Computed values

Ag4InSn (F-43m) was studied in r²SCAN (remark: metallic, and in good metals electrons carry most of the heat), where its K/μ equals 3.38, its longitudinal acoustic velocity equals 3.47 km s⁻¹, its sound velocity vT (shear mode) equals 1.60 km s⁻¹, its Debye sound velocity vD equals 1.80 km s⁻¹, its characteristic Debye temperature Θ equals 197 K and its minimal lattice thermal conductivity (k_min) equals 0.50 W/(m·K).